Computed values

Q: What does DFT-PBEsol give for inverse perovskite Tb₃InN?
A: The mean linear thermal expansion at 300 K in the full quasi-harmonic approximation by PBEsol is 8.8 10⁻⁶/K and the share of the positive part of the expansion at 300 K that modes with a negative Grüneisen parameter cancel, by PBEsol is 0.0 %.

Task: estimate the PBEsol, fully quasi-harmonic result for wurtzite BeO (P63mc).
Answer: mean linear thermal expansion at 300 K in the full quasi-harmonic approximation by PBEsol 4.9 10⁻⁶/K
When it is measured, the linear thermal expansion coefficient is 7.5 10⁻⁶/K (100% pure).

Task: estimate the DFT-PBEsol result for Zr3Ta2Ir3N (P63/mcm).
Answer: mean linear thermal expansion at 300 K in the full quasi-harmonic approximation by PBEsol 7.1 10⁻⁶/K and share of the other modes' expansion at 300 K that stiffening modes cancel, by PBEsol 0.0 %

Task: estimate the DFT-PBEsol result for YbAg (Pm-3m).
Answer: mean linear thermal expansion at 300 K in the full quasi-harmonic approximation by PBEsol 20.3 10⁻⁶/K and share of the other modes' expansion at 300 K that stiffening modes cancel, by PBEsol 1 %

Q: What does DFT-PBEsol give for Cu3Au-type TiPt₃?
A: The mean linear thermal expansion at 300 K in the full quasi-harmonic approximation by PBEsol is 9.2 10⁻⁶/K, the share of the other modes' expansion at 300 K that stiffening modes cancel, by PBEsol is 0.0 % and the mismatch with 8 × 10⁻⁶/K of the mean linear thermal expansion from 300 to 1000 K by PBEsol is 1.0 10⁻⁶/K.

Task: estimate the DFT-PBEsol result for YTcB₂ (Pnma).
Answer: mean linear thermal expansion at 300 K in the full quasi-harmonic approximation by PBEsol 6.5 10⁻⁶/K, share of the other modes' expansion at 300 K that stiffening modes cancel, by PBEsol 0.0 % and mismatch with 8 × 10⁻⁶/K of the mean linear thermal expansion from 300 to 1000 K by PBEsol 0.4 10⁻⁶/K

Q: What does PBEsol, fully quasi-harmonic give for CuSi2P3 (Imm2)?
A: The mean linear thermal expansion at 300 K in the full quasi-harmonic approximation by PBEsol is 4.4 10⁻⁶/K.

Task: estimate the PBEsol, fully quasi-harmonic result for Pr₂BiN (P4/nmm).
Answer: mean linear thermal expansion at 300 K in the full quasi-harmonic approximation by PBEsol 9.9 10⁻⁶/K

Task: estimate the PBEsol, fully quasi-harmonic result for Cs2KVF6 (Fm-3m).
Answer: mean linear thermal expansion at 300 K in the full quasi-harmonic approximation by PBEsol 41.3 10⁻⁶/K